O_i point defect near the interface of a-Al2O3 on a-SiO2, depth 3.4 Å in amorphous Al2O3 measured from interface 1, bonds to 1 O and 1 Si in the +1 charge state and to 2 Si in the -2 state
functional: DFT-r2SCAN
remark: one site in one model; one charge is only metastable; includes a wider rearrangement of the stack; the defect moves or rebonds away from this site; not converged with the cell's size; an unsure charge correction; its depth differs with its charge; the same calculation in HSE06 missed its lab check
-1/-2 CTL referenced to the VBM of amorphous Al2O3: -0.63 eV